Si₅C₃ (I4̄2m, tetragonal) was studied in PBEsol on HSE06 bands with spin–orbit coupling (remark: doubtful), where its basal-plane hole mobility at 300 K equals 259.1 cm²/Vs, its out-of-plane (c-axis) hole mobility at 300 K equals 181.2 cm²/Vs, its 300 K mobility of holes in the loading direction equals 181.2 cm²/Vs and its mean hole mobility transverse to the applied stress at 300 K equals 259.1 cm²/Vs.
Ga₂AlP₂As (P3m1, trigonal) was studied in PBEsol on HSE06 bands with spin–orbit coupling, where its basal-plane hole mobility at 300 K equals 324.7 cm²/Vs, its out-of-plane (c-axis) hole mobility at 300 K equals 111.1 cm²/Vs, its mean mobility of holes parallel to the strained plane at 300 K equals 324.7 cm²/Vs and its μp normal to the strained plane at 300 K equals 111.1 cm²/Vs.
Experimentally, ZnS (phase not stated) has a hole mobility of 10 cm²/(V s) (single crystal, 300 K), a hole mobility of 10 cm²/(V s) (300 K, high-purity) and a hole mobility of 10 cm²/(V s) (300 K, high purity). Within PBEsol on HSE06 bands with spin–orbit coupling, wurtzite ZnS is found to have a basal-plane hole mobility at 300 K of 41.79 cm²/Vs, an out-of-plane (c-axis) hole mobility at 300 K of 28.56 cm²/Vs, a mean mobility of holes parallel to the strained plane at 300 K of 35.17 cm²/Vs and a μp normal to the strained plane at 300 K of 41.79 cm²/Vs.
CdGeN₂ (I4̄2d, tetragonal) was studied in PBEsol on HSE06 bands with spin–orbit coupling, where its basal-plane hole mobility at 300 K equals 24.77 cm²/Vs, its out-of-plane (c-axis) hole mobility at 300 K equals 33.29 cm²/Vs, its mean mobility of holes parallel to the strained plane at 300 K equals 24.77 cm²/Vs and its μp normal to the strained plane at 300 K equals 33.29 cm²/Vs.
ZnHfN₂ (P3m1, trigonal) was studied in PBEsol on HSE06 bands with spin–orbit coupling, where its basal-plane hole mobility at 300 K equals 158.5 cm²/Vs, its out-of-plane (c-axis) hole mobility at 300 K equals 61.32 cm²/Vs, its 300 K mobility of holes in the loading direction equals 61.32 cm²/Vs and its mean hole mobility transverse to the applied stress at 300 K equals 158.5 cm²/Vs.
Experiment gives SnS (Pnma) a hole mobility of 15 cm²/(V s) (single crystal, 5e+18 carriers per cm³, along c, 300 K, p-type, approximate). Experiment gives SnS (orthorhombic, Pnma) a hole mobility of 90 cm²/(V s) (in the basal plane). Experiment gives SnS (orthorhombic, distorted NaCl, Pnma) a hole mobility of 90 cm²/(V s) (300 K). Within PBEsol on HSE06 bands with spin–orbit coupling, SnS (P3m1, trigonal) is found to have a basal-plane hole mobility at 300 K of 28.88 cm²/Vs, an out-of-plane (c-axis) hole mobility at 300 K of 117.2 cm²/Vs, a mean mobility of holes parallel to the strained plane at 300 K of 28.88 cm²/Vs and a μp normal to the strained plane at 300 K of 117.2 cm²/Vs.
GaAlAsSb (P3m1, trigonal) was studied in PBEsol on HSE06 bands with spin–orbit coupling, where its basal-plane hole mobility at 300 K equals 1824 cm²/Vs, its out-of-plane (c-axis) hole mobility at 300 K equals 310.6 cm²/Vs, its mean mobility of holes parallel to the strained plane at 300 K equals 1824 cm²/Vs and its μp normal to the strained plane at 300 K equals 310.6 cm²/Vs.
Within PBEsol on HSE06 bands with spin–orbit coupling, SnSi₅ (I4̄m2, tetragonal) is found to have a basal-plane hole mobility at 300 K of 4314 cm²/Vs and a mean hole mobility transverse to the applied stress at 300 K of 4314 cm²/Vs.
InAl2NP2 (I-4m2) was studied in PBEsol on HSE06 bands with spin–orbit coupling, where its basal-plane hole mobility at 300 K equals 140.8 cm²/Vs, its out-of-plane (c-axis) hole mobility at 300 K equals 67.46 cm²/Vs, its 300 K mobility of holes in the loading direction equals 67.46 cm²/Vs and its mean hole mobility transverse to the applied stress at 300 K equals 140.8 cm²/Vs.
2H-WS2 (P63/mmc) was studied in PBEsol on HSE06 bands with spin–orbit coupling, where its basal-plane hole mobility at 300 K equals 1002 cm²/Vs, its out-of-plane (c-axis) hole mobility at 300 K equals 604.1 cm²/Vs, its 300 K mobility of holes in the loading direction equals 1002 cm²/Vs and its mean hole mobility transverse to the applied stress at 300 K equals 803.2 cm²/Vs.
InGa2P3 (P3m1) was studied in PBEsol on HSE06 bands with spin–orbit coupling, where its basal-plane hole mobility at 300 K equals 272.1 cm²/Vs, its out-of-plane (c-axis) hole mobility at 300 K equals 72.27 cm²/Vs, its mean mobility of holes parallel to the strained plane at 300 K equals 272.1 cm²/Vs and its μp normal to the strained plane at 300 K equals 72.27 cm²/Vs.
Within PBEsol on HSE06 bands with spin–orbit coupling, MgZnTe₂ (R3m, rhombohedral) (remark: doubtful) is found to have a basal-plane hole mobility at 300 K of 76.76 cm²/Vs, an out-of-plane (c-axis) hole mobility at 300 K of 43.34 cm²/Vs, a mean mobility of holes parallel to the strained plane at 300 K of 76.76 cm²/Vs and a μp normal to the strained plane at 300 K of 43.34 cm²/Vs.
WMoS₄ (P6̄m2, hexagonal) was studied in PBEsol on HSE06 bands with spin–orbit coupling, where its basal-plane hole mobility at 300 K equals 699.5 cm²/Vs, its out-of-plane (c-axis) hole mobility at 300 K equals 409.7 cm²/Vs, its mean mobility of holes parallel to the strained plane at 300 K equals 699.5 cm²/Vs and its μp normal to the strained plane at 300 K equals 409.7 cm²/Vs.